Simulation summary

LaB3O6 (space group C2)
functional: DFT (PBE)
formation enthalpy: -2.73 eV/atom

BeNa2SiO4 (space group Pc, No. 7)
functional: DFT (r2SCAN)
remark: doubtful: it includes the strain energy of another functional's geometry
formation enthalpy: -2.71 eV/atom

Sc2AlB3N6 (space group P-6)
functional: PET-OMAD-S+D3(BJ) (machine-learned potential)
formation enthalpy: -0.95 eV/atom

Zn2Mg2SeTe3 (space group Fmm2, No. 42)
functional: DFT (PBE)
formation enthalpy: -0.69 eV/atom

Al3Co (space group P4/mmm, No. 123)
functional: rSCAN
remark: doubtful: it includes the strain energy of another functional's geometry
formation enthalpy: -0.18 eV/atom
observed: Al3Co (phase not stated): formation enthalpy -36.4 kcal/mol (298 K)

AuPt (space group R-3m, No. 166)
functional: DFT (LDA)
formation enthalpy: 0.02 eV/atom

HfPtSe4 (space group P2/m)
functional: DFT (PBEsol)
remark: doubtful: it includes the strain energy of another functional's geometry
formation enthalpy: -0.78 eV/atom

DyFe6Au2Ga4 (space group Immm)
functional: DFT (PBE)
formation enthalpy: -0.20 eV/atom

TiHfC2 (space group Pmmn, No. 59)
functional: PBEsol+D3(BJ)
formation enthalpy: -0.95 eV/atom

AlGaIn2Se6 (space group R3, No. 146)
functional: DFT (r2SCAN)
remark: doubtful: it includes the strain energy of another functional's geometry
formation enthalpy: -0.66 eV/atom

In8N7As (space group Cm, No. 8)
functional: PET-MAD-S 1.6 (machine-learned potential)
formation enthalpy: -0.06 eV/atom

TiHfGe2 (space group Pmma, No. 51)
functional: MACE-MPA-0 (machine-learned potential)
formation enthalpy: -0.44 eV/atom

Mn2PtPdNi4 (space group Pmmm)
functional: DFT (r2SCAN)
remark: doubtful: it includes the strain energy of another functional's geometry
formation enthalpy: -0.28 eV/atom

Hf3PbBa2O9 (space group P4/mmm, No. 123)
functional: DFT (LDA)
remark: doubtful: it includes the strain energy of another functional's geometry
formation enthalpy: -3.48 eV/atom

Ni3PdGeSi3 (space group Pm, No. 6)
functional: LAK
remark: doubtful: it includes the strain energy of another functional's geometry
formation enthalpy: -0.25 eV/atom

CaCu2P2 (space group I4/mmm)
functional: MACE-MPA-0 (machine-learned potential)
formation enthalpy: -0.58 eV/atom